| Crystal | Space group | Functional | Result |
|---|---|---|---|
| C16H12Cl2O4 | P-1 | r2SCAN+rVV10 | E(VB) − E(VB−1) 0.01 eV |
| TmMn6Ge6 | P6/mmm | DFT-r2SCAN | Ge 4p PDOS per atom integrated over occupied states 2.9; germanium 4p band centre (filled states only, Fermi level at zero) -3.57 eV |
| Ba2Zn | I4/mmm | r2SCAN+rVV10 | plasma energy 3.60 eV; v_F,rms 4.36 ×10⁵ m/s; λ × ρ_0 17.5 ×10⁻¹⁶ Ω m²; lowest free-carrier plasma energy 3.13 eV; largest principal plasma frequency 3.82 eV; resistivity scaling figure of merit ρλ for the best axis 15.5 ×10⁻¹⁶ Ω m² |
| LaAgIn2 | Cmcm | DFT-r2SCAN | R at λ = 450 nm 49 %; R at λ = 550 nm 45 %; R at λ = 633 nm 53 %; R at λ = 650 nm 55 % |
| CeCrTiO6 | P42nm | r2SCAN+U | electron density-of-states effective mass 6.1 m_e; electron effective density of states (Nc) at 300 K 3.8e+20 per cm³; energy separation to the next conduction band of the same spin 0.00 eV; exchange splitting between the conduction band minima of the two spin channels 1.51 eV; effective mass of a hole (m*_h) 3.7 m_e; m_h* (DOS) 4.8 m_e |
| Ta3Fe | Pm-3n | DFT-r2SCAN | perceptual lightness L* 85; color coordinate a* 1; b* value 2; CIELAB chroma C* 3 |
| Cs2PbO2 | P-1 | r2SCAN+rVV10 | C45 0.6 GPa; C46 0.8 GPa; C56 0.3 GPa |
| ZnNiCrO(PO4)2 | Pnma | r2SCAN+U | b-axis electron effective mass 4.8 m_e; m_e*[001] 19 m_e |
| Y3Rh2AgIn3 | P-62m | DFT-r2SCAN | In 5s PDOS per atom integrated over occupied states 1.2; indium 5s band centre (filled states only, Fermi level at zero) -5.92 eV; In 5p PDOS per atom integrated over occupied states 2.3; indium 5p band centre (filled states only, Fermi level at zero) -2.44 eV |
| PuHfCl6 | C2/m | DFT-HSE06 | theoretical spin-resolved band gap (one channel) 5.32 eV |
| Mo9O26 | P2/c | DFT-HSE06 | theoretical bandgap 0.41 eV |
| Pd3Ag2Ga | Cmmm | DFT-r2SCAN | ε″ (interband, 0.5 eV) 53; ε″ (interband, 0.75 eV) 34; ε″ (interband, 1 eV) 24; ε″ (interband, 1.25 eV) 23; ε″ (interband, 1.5 eV) 19; ε″ (interband, 2 eV) 13 |
| NbCo2B4 | Immm | DFT-r2SCAN | Co NQCC (absolute value) 17.5 MHz; highest NQR transition frequency for Co 3.41 MHz |
| RbKTiO3 | P21/m | DFT-r2SCAN | O 2p PDOS per atom integrated over occupied states 5.0; DOS-weighted average of E − E_VBM over occupied O 2p states -1.45 eV |
| Cr5Rh6Sn | Immm | DFT-r2SCAN | bandgap calculated with spin–orbit coupling (SOC) 0.00 eV |
| Sr2PdPtN2 | Pmmm | DFT-r2SCAN | Sr 4d partial density of states at the Fermi level per eV per Sr atom 0.16; Pd 4d partial density of states at the Fermi level per eV per Pd atom 0.56; Pt 5d partial density of states at the Fermi level per eV per Pt atom 0.32; N 2p partial density of states at the Fermi level per eV per N atom 0.45 |